{"formula": "K₃NbS₄", "sg": "Pnma, No. 62", "case": "P replacing S", "xc": "the study of a defect (r2SCAN+rVV10, against HSE06's band edges, with one trapped carrier's self-interaction removed)", "defect's formation energy in mid-gap, under the growth that favours it [eV]": 1.39, "peak energy of the acceptor's emission [eV]": 0.99}
{"formula": "rhodium vanadate (RhVO₄)", "sg": "Cmcm, No. 63", "case": "Ge replacing vanadium", "xc": "the study of a defect (r2SCAN, against HSE06's band edges)", "defect's formation energy in mid-gap, under the growth that favours it [eV]": 1.34, "peak of the defect's emission [eV]": 1.88, "defect's classical barrier to capture [eV]": 9.86}
{"formula": "SrHgO₂", "sg": "R3̄m, No. 166", "case": "Na replacing Sr", "xc": "the study of a defect (r2SCAN, against HSE06's band edges, with one trapped carrier's self-interaction removed)", "defect's formation energy in mid-gap, under the growth that favours it [eV]": 0.91}
{"formula": "Li₃AlSe₃", "sg": "P222₁, No. 17", "case": "As replacing Se", "xc": "the study of a defect (r2SCAN+rVV10, against HSE06's band edges)", "defect's formation energy in mid-gap, under the growth that favours it [eV]": 1.19}
{"formula": "bismuthinite (bismuth(III) sulfide)", "case": "H at an interstitial site", "xc": "the study of a defect (r2SCAN+rVV10, against HSE06's band edges)", "defect's formation energy in mid-gap, under the growth that favours it [eV]": 0.53}
{"formula": "CuZn₂AlS₄", "sg": "Pnma, No. 62", "case": "P replacing S", "xc": "the study of a defect (r2SCAN+rVV10, against HSE06's band edges)", "defect's formation energy in mid-gap, under the growth that favours it [eV]": 0.81, "peak energy of the acceptor's emission [eV]": 2.02, "defect's classical barrier to capture [eV]": 5.85}
{"formula": "Pb₃Br₇", "sg": "C2/m, No. 12", "case": "H at an interstitial site", "xc": "the study of a defect (r2SCAN+rVV10, against HSE06's band edges)", "defect's formation energy in mid-gap, under the growth that favours it [eV]": 1.18}
{"formula": "La2HfSe5", "sg": "Pnma", "case": "interstitial H", "xc": "the study of a defect (r2SCAN, against HSE06's band edges)", "defect's formation energy in mid-gap, under the growth that favours it [eV]": 1.76, "formation energy of interstitial H⁺ at the valence-band top [eV]": 1.04}
{"formula": "Ca₂TeCl₂", "sg": "P3̄m1, No. 164", "case": "S replacing Cl", "xc": "the study of a defect (r2SCAN+rVV10, against HSE06's band edges, with one trapped carrier's self-interaction removed)", "defect's formation energy in mid-gap, under the growth that favours it [eV]": 0.16}
{"formula": "AcCuSe₂", "sg": "P2₁/c, No. 14", "case": "H at an interstitial site", "xc": "the study of a defect (r2SCAN, against HSE06's band edges)", "defect's formation energy in mid-gap, under the growth that favours it [eV]": 1.45, "formation energy of interstitial H⁺ at the valence-band top, from H2 gas [eV]": 0.78}
{"formula": "lead metasilicate (PbSiO₃)", "sg": "Pnma, No. 62", "case": "B replacing Si", "xc": "the study of a defect (r2SCAN, against HSE06's band edges)", "defect's formation energy in mid-gap, under the growth that favours it [eV]": 0.64}
{"formula": "KNdTe2", "sg": "R-3m", "case": "Sb on Te's site", "xc": "the study of a defect (r2SCAN+rVV10, against HSE06's band edges, with one trapped carrier's self-interaction removed)", "defect's formation energy in mid-gap, under the growth that favours it [eV]": 0.91}
{"formula": "Na₃InCl₆", "sg": "P2₁/c, No. 14", "case": "H at an interstitial site", "xc": "the study of a defect (r2SCAN+rVV10, against HSE06's band edges)", "defect's formation energy in mid-gap, under the growth that favours it [eV]": 1.16}
{"formula": "CdIr₂Se₄", "sg": "Fd3̄m, No. 227", "case": "H at an interstitial site", "xc": "the study of a defect (r2SCAN, against HSE06's band edges)", "defect's formation energy in mid-gap, under the growth that favours it [eV]": 1.87}
{"formula": "α-arsenic selenide", "case": "H at an interstitial site", "xc": "the study of a defect (r2SCAN+rVV10, against HSE06's band edges)", "defect's formation energy in mid-gap, under the growth that favours it [eV]": 1.49}
{"formula": "Mg3PN", "sg": "Pnma", "case": "C on N's site", "xc": "the study of a defect (r2SCAN+rVV10, against HSE06's band edges)", "defect's formation energy in mid-gap, under the growth that favours it [eV]": 0.96, "peak energy of the emission [eV]": 1.16, "defect's classical barrier to capture [eV]": 0.67}
{"formula": "NaAlS₂", "sg": "P6₃mc, No. 186", "case": "P replacing S", "xc": "the study of a defect (r2SCAN+rVV10, against HSE06's band edges, with one trapped carrier's self-interaction removed)", "defect's formation energy in mid-gap, under the growth that favours it [eV]": -0.13}
{"formula": "tantalum oxyphosphate (TaO(PO₄))", "sg": "Cmcm, No. 63", "case": "H at an interstitial site", "xc": "the study of a defect (r2SCAN, against HSE06's band edges, with one trapped carrier's self-interaction removed)", "defect's formation energy in mid-gap, under the growth that favours it [eV]": 0.02}
{"formula": "Cs₃Ir₂Br₉", "sg": "P3̄m1, No. 164", "case": "H at an interstitial site", "xc": "the study of a defect (r2SCAN+rVV10, against HSE06's band edges)", "defect's formation energy in mid-gap, under the growth that favours it [eV]": 0.98}
{"formula": "potassium lanthanum sulfide (KLaS₂)", "sg": "R3̄m, No. 166", "case": "H at an interstitial site", "xc": "the study of a defect (r2SCAN, against HSE06's band edges)", "defect's formation energy in mid-gap, under the growth that favours it [eV]": 1.43}
{"formula": "Ba2YAlPo5", "sg": "Cmc21", "case": "interstitial H", "xc": "the study of a defect (r2SCAN+rVV10, against HSE06's band edges)", "defect's formation energy in mid-gap, under the growth that favours it [eV]": 1.70, "formation energy of interstitial H⁺ at the valence-band top [eV]": 1.13}
{"formula": "Rb4GeO4", "sg": "C2/c", "case": "interstitial H", "xc": "the study of a defect (r2SCAN, against HSE06's band edges)", "defect's formation energy in mid-gap, under the growth that favours it [eV]": 0.76}
{"formula": "BeZr6Cl12", "sg": "R-3", "case": "interstitial H", "xc": "the study of a defect (r2SCAN+rVV10, against HSE06's band edges)", "defect's formation energy in mid-gap, under the growth that favours it [eV]": 1.09}
{"formula": "Lu2Te3", "sg": "R-3", "case": "interstitial H", "xc": "the study of a defect (r2SCAN+rVV10, against HSE06's band edges)", "defect's formation energy in mid-gap, under the growth that favours it [eV]": 1.62}